Computed values

Within r2SCAN+U and HSE06, monoclinic Ca2TiWO6 (P2_1/c) is found to have a highest longitudinal-optic (LO) polar mode frequency of 689 cm^-1. orthorhombic Ba3ZrF10 (Cmcm) was studied in r²SCAN, where its highest longitudinal-optic (LO) polar mode frequency equals 548 cm^-1. Within r2SCAN and PBEsol+U, tetragonal Zn2Fe2OTe3 (P-4m2) is found to have a highest longitudinal-optic (LO) polar mode frequency of 349 cm^-1. orthorhombic La2WO6 (Pmn2_1) was studied in r²SCAN, where its highest longitudinal-optic (LO) polar mode frequency equals 913 cm^-1. orthorhombic Sr2InGaS5 (Cmc2_1) was studied in r²SCAN, where its highest longitudinal-optic (LO) polar mode frequency equals 401 cm^-1. Within r2SCAN+U and HSE06, triclinic Y2V2O7 (P-1) is found to have a highest longitudinal-optic (LO) polar mode frequency of 888 cm^-1. Within r2SCAN+U and HSE06, α-FeSO4 (Cmcm) is found to have a highest longitudinal-optic (LO) polar mode frequency of 1246 cm^-1. Within r²SCAN, orthorhombic ZnSiO3 (Ibam) is found to have a highest longitudinal-optic (LO) polar mode frequency of 1142 cm^-1. Within r²SCAN, monoclinic SrSi7N10 (Pc) is found to have a highest longitudinal-optic (LO) polar mode frequency of 1218 cm^-1. Within r2SCAN and PBEsol+U, BiMgIrO6 (P-31c) is found to have a highest longitudinal-optic (LO) polar mode frequency of 617 cm^-1. monoclinic Ag2V2O7 (C2/m) was studied in r2SCAN and HSE06, where its highest longitudinal-optic (LO) polar mode frequency equals 989 cm^-1. Within r²SCAN, rhombohedral GeSe (R3m) is found to have a highest longitudinal-optic (LO) polar mode frequency of 211 cm^-1. Within r2SCAN and r2SCAN+rVV10, monoclinic ordered GeSe0.5S0.5 (P2_1/m) is found to have a highest longitudinal-optic (LO) polar mode frequency of 317 cm^-1. Within r2SCAN+U and HSE06, SrMn4O8 (C2/m) is found to have a highest longitudinal-optic (LO) polar mode frequency of 717 cm^-1. monoclinic NaBaP3O6N3H3 (C2/m) was studied in r²SCAN, where its highest longitudinal-optic (LO) polar mode frequency equals 3453 cm^-1. Within r²SCAN, orthorhombic LaGaOS2 (Pbcm) is found to have a highest longitudinal-optic (LO) polar mode frequency of 703 cm^-1. Within r²SCAN, Nd5O4(TeO3)2Cl3 (C2/m) is found to have a highest longitudinal-optic (LO) polar mode frequency of 880 cm^-1. Within r2SCAN+rVV10 and HSE06, triclinic Gd2NBr3 (P-1) is found to have a highest longitudinal-optic (LO) polar mode frequency of 601 cm^-1. Within r²SCAN, monoclinic Nb12WO33 (C2) is found to have a highest longitudinal-optic (LO) polar mode frequency of 1008 cm^-1. Within r2SCAN+U and HSE06, orthorhombic AgNiF3 (Cmcm) is found to have a highest longitudinal-optic (LO) polar mode frequency of 534 cm^-1. trigonal Sr3Al2MoO9 (P-3m1) was studied in r²SCAN, where its highest longitudinal-optic (LO) polar mode frequency equals 828 cm^-1. triclinic ZnFeP2O7 (P-1) was studied in r2SCAN+U and HSE06, where its highest longitudinal-optic (LO) polar mode frequency equals 1240 cm^-1. Within r²SCAN, BaW2TeO9 (P21) is found to have a highest longitudinal-optic (LO) polar mode frequency of 954 cm^-1. orthorhombic K4BaSi3O9 (Ama2) was studied in r²SCAN, where its highest longitudinal-optic (LO) polar mode frequency equals 1082 cm^-1. perovskite GdScO3 was studied in GGA-PBEsol, where its highest longitudinal-optic (LO) polar mode frequency equals 664 cm^-1. monoclinic CrPS4 (C2/m) was studied in r2SCAN+rVV10 and PBEsol+U, where its highest longitudinal-optic (LO) polar mode frequency equals 618 cm^-1. Experimentally, ZnO (P63mc) has a zone-centre LO phonon of 584 cm⁻¹ (wurtzite, E1, Raman). Within r²SCAN, wurtzite ZnO (P6_3mc) is found to have a highest longitudinal-optic (LO) polar mode frequency of 567 cm^-1. orthorhombic Zn(NH3)CO3 (Pna2_1) was studied in r2SCAN and r2SCAN+rVV10, where its highest longitudinal-optic (LO) polar mode frequency equals 3499 cm^-1. Within r²SCAN, CsAlSiO4 (Pna21) is found to have a highest longitudinal-optic (LO) polar mode frequency of 1162 cm^-1. Within r2SCAN and HSE06, orthorhombic Mg2MnN3 (Cmc2_1) is found to have a highest longitudinal-optic (LO) polar mode frequency of 895 cm^-1. Within r2SCAN and HSE06, cubic ZnMnCr4S8 (F-43m) is found to have a highest longitudinal-optic (LO) polar mode frequency of 395 cm^-1. Within r²SCAN, rhombohedral MgZn3(CO3)4 (R-3) is found to have a highest longitudinal-optic (LO) polar mode frequency of 1584 cm^-1.